Simulation summary

Q: What does DFT-r2SCAN give for Mg3Cu3As4 (P-43m)?
A: The a-axis lattice constant is 5.821 Å, the ρ_calc is 4.741 g/cm³ and the mean distance to the closest neighbouring atom is 2.496 Å.

Q: What does DFT-r2SCAN give for Ta₂Ru₄CoNi (No. 123) (uniaxial strain ε = -2% along [001])?
A: The a-axis lattice constant is 3.848 Å, the lattice constant c is 7.382 Å, the ρ_calc is 13.43 g/cm³, the mean distance to the closest neighbouring atom is 2.666 Å, the shortest Co–neighbor distance in the first coordination shell is 2.665 Å and the d_max from Co to its first coordination shell is 2.721 Å.

Q: What does DFT-r2SCAN give for RuBC (No. 11)?
A: The a-axis lattice constant is 4.093 Å, the cell length b is 4.343 Å, the lattice constant c is 6.057 Å, the ρ_calc is 7.702 g/cm³, the mean distance to the closest neighbouring atom is 1.745 Å and the interaxial angle β in the conventional cell is 97.10 °.

Task: estimate the DFT-r2SCAN result for ZnPbO₃ (No. 155).
Answer: a-axis lattice constant 5.415 Å, lattice constant c 14.57 Å, ρ_calc 8.631 g/cm³ and mean distance to the closest neighbouring atom 2.089 Å

Task: estimate the DFT-PBEsol result for La3LuCo4Sn2 (Amm2).
Answer: a-axis lattice constant 3.969 Å, cell length b 10.02 Å, lattice constant c 10.17 Å, ρ_calc 8.741 g/cm³, mean distance to the closest neighbouring atom 2.603 Å and shortest Sn–neighbor distance in the first coordination shell 2.747 Å

Task: estimate the DFT-r2SCAN result for In₂PAs (No. 164) (ordering with P3̄m1 symmetry, 12% of pairs unlike).
Answer: a-axis lattice constant 3.926 Å, lattice constant c 26.60 Å, ρ_calc 6.276 g/cm³ and mean distance to the closest neighbouring atom 2.788 Å

Q: What does DFT-r2SCAN give for Ag5Cu3 (Amm2)?
A: The a-axis lattice constant is 2.865 Å, the cell length b is 5.771 Å, the lattice constant c is 14.67 Å, the ρ_calc is 9.994 g/cm³ and the mean distance to the closest neighbouring atom is 2.628 Å.

Q: What does DFT-r2SCAN give for Ti₂PtNiGe₂ (No. 160)?
A: The a-axis lattice constant is 4.094 Å, the lattice constant c is 20.12 Å, the ρ_calc is 8.441 g/cm³ and the mean distance to the closest neighbouring atom is 2.458 Å.